Computed values

1. ZnSiSe [P3m1]: PET-MAD-S 1.6 (machine-learned potential) formation energy 0.09 eV atom⁻¹